Calculated properties

compound; case; functional; remark; work function of the uncoated surface [eV]
clean Al(111); ordered monolayer of the phosphonic acid C18H39O3P (R-PO(OH)2 → RPO3* + H2, R = octadecyl), 3.63 molecules/nm², 1 per cell; rev-vdW-DF2; not checked against measurements; 4.28